Calculated properties

compound & space group & method & result \\
\hline
SrSi$_{23}$ & Pm$\bar{3}$n & r2SCAN meta-GGA & avg. Bader charge (Sr) 1.40 e; avg. Bader charge (Si) -0.06 e \\
SrMo$_2$O$_4$(AsO$_4$)$_2$ & P2$_1$/c & r2SCAN meta-GGA & avg. Bader charge (Sr) 1.75 e; avg. Bader charge (Mo) 2.83 e; avg. Bader charge (As) 2.86 e; avg. Bader charge (O) -1.09 e \\
RbKAg$_2$Br$_4$ & I222 & r2SCAN+rVV10 & avg. Bader charge (Rb) 0.84 e; avg. Bader charge (K) 0.85 e; avg. Bader charge (Ag) 0.42 e; avg. Bader charge (Br) -0.63 e \\
NbP$_2$S$_6$ & P1 & r2SCAN+rVV10 & avg. Bader charge (Nb) 1.87 e; avg. Bader charge (P) 1.26 e; avg. Bader charge (S) -0.73 e \\
Pb$_4$Ga$_4$GeS$_{12}$ & P$\bar{4}$2$_1$c & r2SCAN meta-GGA & avg. Bader charge (Pb) 1.13 e; avg. Bader charge (Ga) 1.30 e; avg. Bader charge (Ge) 1.43 e; avg. Bader charge (S) -0.93 e \\
Tl3Sc2InSe6 & C2/m & r2SCAN+rVV10 & avg. Bader charge (Tl) 0.56 e; avg. Bader charge (Sc) 1.81 e; avg. Bader charge (In) 1.26 e; avg. Bader charge (Se) -1.10 e \\
Fr$_3$NaBr$_4$ & Cmmm & r2SCAN+rVV10 & avg. Bader charge (Fr) 0.84 e; avg. Bader charge (Na) 0.90 e; avg. Bader charge (Br) -0.85 e \\
CaCrNiP$_2$ & I$\bar{4}$m2 & r2SCAN meta-GGA & avg. Bader charge (Ca) 1.45 e; avg. Bader charge (Cr) 0.90 e; avg. Bader charge (Ni) -0.02 e; avg. Bader charge (P) -1.17 e \\